Simulation summary

According to DFT (PBEsol), copper substituting for tin (Cu_Sn) in ordered AgSn0.5Si0.5Te2 [Fmm2] (1/4 substitution) (remark: doubtful) has a substitution energy of 0.51 eV.

According to PET-OMat-S+D3(BJ) (machine-learned potential), rhodium substituting for aluminum (Rh_Al) in delafossite AlCuO2 [R-3m] (1/7 substitution) has a substitution energy of 6.03 eV.

At the PET-OMat-S (machine-learned potential) level, V substituting for W in Nb5WC3 [P3m1] (1 in 4) shows a substitution energy of -0.51 eV.

According to DFT (r2SCAN), Ta substituting for Hf in HfPt3Pd4 [C2/m] (1 in 4) has a substitution energy of 1.23 eV.

At the SOGGA level, bismuth substituting for cobalt (Bi_Co) in Heusler GaMnCo2 (1/16 substitution) (remark: doubtful: it includes the strain energy of another functional's geometry) shows a substitution energy of 4.14 eV.

According to hybrid DFT (HSE06), W substituting for Hf (8-fold site) in Hf5In3 [P63/mcm] (1 in 20) (remark: doubtful: it includes the strain energy of another functional's geometry) has a substitution energy of 0.85 eV.

At the vdW-DF-cx level, lithium substituting for zinc (Li_Zn) (site 1 of 4) in Zn6SeTe5 [Pmm2] (1/12 substitution) (remark: doubtful: it includes the strain energy of another functional's geometry) shows a substitution energy of -0.36 eV.

According to hybrid DFT (HSE06), scandium substituting for titanium (Sc_Ti) (site 1 of 2) in MoTi2C3 [Pnma] (1/16 substitution) has a substitution energy of 0.61 eV.

According to PET-OMat-S (machine-learned potential), tellurium substituting for antimony (Te_Sb) (next to 1 Al and 3 In) in ordered In0.5Al0.5As0.5Sb0.5 [R3m] (1/8 substitution) has a substitution energy of -0.47 eV.

According to MACE-MPA-0 (machine-learned potential), sulfur substituting for phosphorus (S_P) (site 5 of 5) in ordered Ga0.625Al0.375P0.625As0.375 [Pm] (1/10 substitution) has a substitution energy of -0.23 eV.

At the DFT (PBEsol) level, Bi substituting for Sn in Ca3PtGa3Sn2 [P31m] (1 in 6) shows a substitution energy of -0.18 eV.

At the r2SCAN+rVV10 level, Cr substituting for Sn (site 2 of 2) in Hf3Sn2S5Se5 [P3m1] (1 in 6) shows a substitution energy of -0.29 eV.

At the PBEsol+D3(BJ) level, bromine substituting for tellurium (Br_Te) in NaCl-type GaTe (1/27 substitution) (remark: doubtful: it includes the strain energy of another functional's geometry) shows a substitution energy of -0.41 eV.

According to PET-OMat-S (machine-learned potential), Hf substituting for Ni in Ni2B [I4/mcm] (1 in 16) has a substitution energy of -0.11 eV.

At the DFT (PBEsol) level, Re substituting for W in Ti3WAl2 [P4/mmm] (1 in 4) shows a substitution energy of -0.71 eV.

According to hybrid DFT (HSE06), germanium substituting for silicon (Ge_Si) in CuYSi [P63/mmc] (1/8 substitution) has a substitution energy of -0.14 eV.

At the hybrid DFT (HSE06) level, carbon substituting for phosphorus (C_P) in CoTa4P [I422] (1/4 substitution) (remark: doubtful: it includes the strain energy of another functional's geometry) shows a substitution energy of 3.27 eV.

According to DFT-LDA, silicon substituting for platinum (Si_Pt) in Cu3Au-type Cu3Pt (1/8 substitution) (remark: doubtful: it includes the strain energy of another functional's geometry) has a substitution energy of -0.35 eV.

According to DFT (PBEsol), cadmium substituting for indium (Cd_In) in InSc2N3 [Pmmm] (1/4 substitution) has a substitution energy of 1.56 eV.

According to PET-OMat-S (machine-learned potential), rubidium substituting for barium (Rb_Ba) in Ga3In4Ba [P4/mmm] (1/4 substitution) has a substitution energy of 1.22 eV.

According to DFT (PBEsol), germanium substituting for iron (Ge_Fe) in cubic FeBaO3 [Pm-3m] (1/7 substitution) has a substitution energy of -0.75 eV.

At the SG4 level, platinum substituting for silver (Pt_Ag) (next to 12 Ag) in Cu2Ag3 [R-3m] (1/21 substitution) shows a substitution energy of -0.08 eV.

At the DFT-LDA level, gold substituting for germanium (Au_Ge) (6-fold site) in orthorhombic CaGe2O5 (1/8 substitution) (remark: doubtful: it includes the strain energy of another functional's geometry) shows a substitution energy of 6.38 eV.

At the MACE-MPA-0 (machine-learned potential) level, arsenic substituting for sulfur (As_S) (site 2 of 6) in Cd5Pb3S6Te2 [Cm] (1/12 substitution) shows a substitution energy of 1.33 eV.